Simulation summary

HfZr2N4 [I-42d] was studied in derived from our DFT code (r2SCAN) and from the RPA on formation and cohesion (on r2SCAN's orbitals), where its absolute difference between the RPA and DFT formation energies equals 0.109 eV per atom.
Y2ZrN3 [C2/m] was studied in derived from our DFT code (r2SCAN) and from the RPA on formation and cohesion (on r2SCAN's orbitals), where its absolute difference between the RPA and DFT formation energies equals 0.062 eV per atom.
CaRh6Ge3Sb [P-6m2] was studied in derived from VASP (r2SCAN) and from the RPA on formation and cohesion (on r2SCAN's orbitals), where its absolute difference between the RPA and DFT formation energies equals 0.039 eV per atom.
Within derived from our DFT code (r2SCAN) and from the RPA on formation and cohesion (on r2SCAN's orbitals), ordered Zr0.5Ti0.5B2 [P6/mmm] is found to have an absolute difference between the RPA and DFT formation energies of 0.03 eV per atom.
Hf3AlO [Cmcm] was studied in derived from our DFT code (r2SCAN) and from the RPA on formation and cohesion (on r2SCAN's orbitals), where its absolute difference between the RPA and DFT formation energies equals 0.07 eV per atom.
Within derived from VASP (r2SCAN) and from the RPA on formation and cohesion (on r2SCAN's orbitals), Zr4Zn2O [C2/m] is found to have an absolute difference between the RPA and DFT formation energies of 0.052 eV per atom.
Within derived from ABINIT (r2SCAN) and from the RPA on formation and cohesion (on r2SCAN's orbitals), B2 TiRu [Pm-3m] is found to have an absolute difference between the RPA and DFT formation energies of 0.044 eV per atom.
Within derived from VASP (r2SCAN) and from the RPA on formation and cohesion (on r2SCAN's orbitals), LaNiIn4 [Cmcm] is found to have an absolute difference between the RPA and DFT formation energies of 0.044 eV per atom.
ordered Zr0.5Ti0.5W2 [F-43m] was studied in derived from our DFT code (r2SCAN) and from the RPA on formation and cohesion (on r2SCAN's orbitals), where its absolute difference between the RPA and DFT formation energies equals 0.038 eV per atom.
Within derived from VASP (r2SCAN) and from the RPA on formation and cohesion (on r2SCAN's orbitals), HfTaC2 [R-3m] is found to have an absolute difference between the RPA and DFT formation energies of 0.005 eV per atom.
YZn10Al2 [Fmmm] was studied in derived from VASP (r2SCAN) and from the RPA on formation and cohesion (on r2SCAN's orbitals), where its absolute difference between the RPA and DFT formation energies equals 0.021 eV per atom.
Within derived from VASP (r2SCAN) and from the RPA on formation and cohesion (on r2SCAN's orbitals), Hf2ZnAl3 [R-3m] is found to have an absolute difference between the RPA and DFT formation energies of 0.095 eV per atom.
Within derived from our DFT code (r2SCAN) and from the RPA on formation and cohesion (on r2SCAN's orbitals), PdCu3Au4 [P4/mmm] is found to have an absolute difference between the RPA and DFT formation energies of 0.02 eV per atom.
HfAl2 [I41/amd] was studied in derived from VASP (r2SCAN) and from the RPA on formation and cohesion (on r2SCAN's orbitals), where its absolute difference between the RPA and DFT formation energies equals 0.036 eV per atom.
Within derived from our DFT code (r2SCAN) and from the RPA on formation and cohesion (on r2SCAN's orbitals), HfVSi [P4/nmm] is found to have an absolute difference between the RPA and DFT formation energies of 0.084 eV per atom.